gaseous GaF2(NH2) (name: amidodifluorogallium) was studied in binary-encounter-Bethe (BEB) theory on G0W0 levels//ωB97X-D3(BJ) (remark: not checked against measurements), where its total electron-impact ionization cross section at 100 eV equals 7.66 Å², its total electron-impact ionization cross section at 200 eV equals 6.94 Å², its total electron-impact ionization cross section at 500 eV equals 4.66 Å² and its total electron-impact ionization cross section at 1000 eV equals 3.02 Å². Within binary-encounter-Bethe (BEB) theory on G0W0 levels//ωB97X-D3(BJ), gaseous GeF2 (name: difluorogermylene) (remark: not checked against measurements) is found to have a total electron-impact ionization cross section at 100 eV of 5.33 Å², a total electron-impact ionization cross section at 200 eV of 4.65 Å², a total electron-impact ionization cross section at 500 eV of 2.96 Å² and a total electron-impact ionization cross section at 1000 eV of 1.85 Å². Within binary-encounter-Bethe (BEB) theory on G0W0 levels//ωB97X-D3(BJ), gaseous CoOBr2 (name: dibromooxocobalt) (remark: not checked against measurements) is found to have a total electron-impact ionization cross section at 100 eV of 12.1 Å², a total electron-impact ionization cross section at 200 eV of 10.0 Å², a total electron-impact ionization cross section at 500 eV of 6.20 Å² and a total electron-impact ionization cross section at 1000 eV of 3.85 Å². Within binary-encounter-Bethe (BEB) theory on G0W0 levels//ωB97X-D3(BJ), gaseous MoO2Cl(OH) (name: chloro(hydroxo)dioxomolybdenum) (remark: not checked against measurements) is found to have a total electron-impact ionization cross section at 100 eV of 12.2 Å², a total electron-impact ionization cross section at 200 eV of 10.3 Å², a total electron-impact ionization cross section at 500 eV of 6.32 Å² and a total electron-impact ionization cross section at 1000 eV of 3.90 Å². gaseous AlEtCl2 (name: dichloro(ethyl)aluminium) was studied in binary-encounter-Bethe (BEB) theory on G0W0 levels//ωB97X-D3(BJ) (remark: not checked against measurements), where its total electron-impact ionization cross section at 100 eV equals 14.8 Å², its total electron-impact ionization cross section at 200 eV equals 11.3 Å², its total electron-impact ionization cross section at 500 eV equals 6.45 Å² and its total electron-impact ionization cross section at 1000 eV equals 3.86 Å². gaseous Cu(OAc)2 (name: bis(acetato)copper) was studied in binary-encounter-Bethe (BEB) theory on G0W0 levels//ωB97X-D3(BJ) (remark: not checked against measurements), where its total electron-impact ionization cross section at 100 eV equals 18.2 Å², its total electron-impact ionization cross section at 200 eV equals 16.0 Å², its total electron-impact ionization cross section at 500 eV equals 10.4 Å² and its total electron-impact ionization cross section at 1000 eV equals 6.57 Å². Within binary-encounter-Bethe (BEB) theory on G0W0 levels//ωB97X-D3(BJ), gaseous ClO2 (name: chlorine dioxide) (remark: not checked against measurements) is found to have a total electron-impact ionization cross section at 100 eV of 5.87 Å², a total electron-impact ionization cross section at 200 eV of 5.03 Å², a total electron-impact ionization cross section at 500 eV of 3.13 Å² and a total electron-impact ionization cross section at 1000 eV of 1.94 Å². Within binary-encounter-Bethe (BEB) theory on G0W0 levels//ωB97X-D3(BJ), gaseous WO2Et2 (name: diethyldioxotungsten) (remark: not checked against measurements) is found to have a total electron-impact ionization cross section at 100 eV of 19.3 Å², a total electron-impact ionization cross section at 200 eV of 15.7 Å², a total electron-impact ionization cross section at 500 eV of 9.36 Å² and a total electron-impact ionization cross section at 1000 eV of 5.71 Å².